Ca3PtAl3Ge2 (space group P-62m) was studied in r2SCAN, where its maximum phonon energy equals 42 meV.

Within r2SCAN, Y2Rh3Ga (space group R-3m) is found to have a maximum phonon energy of 35 meV.

Within r2SCAN, Sr₃In₅ (space group Cmcm) is found to have a maximum phonon energy of 19 meV.

Within PBEsol+SOC, Ir₂HfAl (space group I4/mmm) is found to have a maximum phonon energy of 42 meV.

LaPt₄Ge₁₂ (space group Im3̄) was studied in r2SCAN, where its maximum phonon energy equals 29 meV.

HfTi3N4 (space group Pm-3m) was studied in PBEsol+SOC, where its maximum phonon energy equals 90 meV.

Within PBEsol+SOC, CaAuSn (space group Imm2) is found to have a maximum phonon energy of 26 meV.

Within r2SCAN, ordered TiGe₀.₂₅Si₀.₇₅ (space group P2₁/m) is found to have a maximum phonon energy of 58 meV.